HSE06 on r2SCAN geometries run on amorphous InGaZnO_x (In/Ga/Zn molar ratio 1/3/2), Ga atom (bonded to 4 O; 3.44 Å from the defect) at interstitial H (charge -1; as a hydroxyl; nearest metals Ga at 2.5 Å, Zn at 2.5 Å, Ga at 2.6 Å, In at 3.0 Å and Zn at 3.4 Å) (remark: such values missed their lab check; a learned potential made the glass; metals trap two of the electrons, and in HSE06 such forms are almost never as stable as charge +1) finished: ⁷¹Ga quadrupolar coupling constant C_Q = -13.6 MHz
DFT-PBEsol run on polar orthorhombic (Pca21) Hf0.5Zr0.5O2 with Ti on 18.8% of the cation sites, stress-free, one quasi-random Hf13Zr13Ti6O64 cell, single domain, axis 1 the long one and 3 along the polarization as counted from fluorite (remark: not checked against measurements) finished: piezoelectric stress constant e33 = -2.25 C/m2, piezoelectric stress constant e31 = -3.90 C/m2, piezoelectric stress constant e32 = -2.68 C/m2, piezoelectric stress constant e15 = -0.86 C/m2, piezoelectric stress constant e24 = 0.75 C/m2
scalar-relativistic r2SCAN run on neutral Fe atom interacting with a neutral Tl atom in vacuum, lowest electronic state found, positive if the Tl end is positive finished: dipole moment μ at an interatomic distance of 1.4 Å = -0.92 D, dipole moment μ at an interatomic distance of 1.5 Å = -0.65 D, dipole moment μ at an interatomic distance of 1.6 Å = -0.10 D, dipole moment μ at an interatomic distance of 1.8 Å = -0.16 D, dipole moment μ at an interatomic distance of 2 Å = 0.29 D, dipole moment μ at an interatomic distance of 2.2 Å = 0.03 D
HSE06 on r2SCAN geometries run on GaP (F-43m), four-layer hexagonal inclusion on (111), both faces together, repeated every 50 Å (remark: not checked against measurements; a shift away from the gap comes only from the repetition) finished: computed band-gap shrinkage = 0.043 eV, valence band maximum relative to that of the perfect crystal = 0.051 eV, E_CBM − E_CBM(perfect crystal) = 0.008 eV
r2SCAN+rVV10 run on SiHMe3 adsorbed on bare Mo(110), coverage 0.89 per nm², intact (remark: this method missed its lab check; at best metastable, as a reacted form is lower in r2SCAN+rVV10) finished: adsorption energy, negative when adsorption is favourable = -0.55 eV
rev-vdW-DF2 run on cyclo[CH2CHCHCHCHCH]* → C6H6* + H* on Co(0001) (remark: not checked against measurements) finished: reaction energy for separately adsorbed reactants and products = -0.63 eV
hybrid DFT (HSE06) run on corundum (Al2O3), Al-site Sb, in its lowest form at each charge (remark: not checked against measurements) finished: E(2+/0) - E_VBM = 4.23 eV, pressure dependence of the (+2/0) level above EV, d(ET − EV)/dP = 15 meV/GPa, d(EC − ET)/dp, +2/0 level = 36 meV/GPa
DD-PBE0 run on vacant O site in amorphous In–Ga–Zn oxide (In:Ga:Zn = 3:1:2), 168-atom sample no. 2 (remark: a learned potential made the glass; not checked against measurements) finished: long-range diffusion barrier relative to the most stable site, q = +2 = 1.43 eV